Computed values

When a polar o-phase (Pca21) ZrO2 (010) film with 6 layers of metal ions and vacuum on both sides (polar axis c, 2×1 cell, bare, doped with 2 Gd for Zr and 1 O vacancy per 54 Å² cell, dopants in the second cation layer) is calculated with PBEsol on r2SCAN+rVV10 geometries (remark: the same calculation in r2SCAN+rVV10 missed its lab check; the doped film is only metastable; the doped film is only metastable with the dopants in the middle; includes a rearrangement of a face with the dopants in the middle), the segregation energy from the film's middle (negative if favorable) is 0.223 eV per Gd.
When a slab model of the antipolar orthorhombic Pbca HfO2 (001) surface (free-standing, 6 cation layers) (indexed on a 10.0 × 5.2 × 5.0 Å cell, bare, doped with 2 Gd for Hf and 1 O vacancy per 52 Å² cell, dopants in the second cation layer) is calculated with r2SCAN+rVV10 (remark: this method missed its lab check; includes a move of the O vacancy to the surface; includes a rearrangement of a face with the dopants in the middle), the segregation energy from the film's middle (negative if favorable) is -0.363 eV per Gd.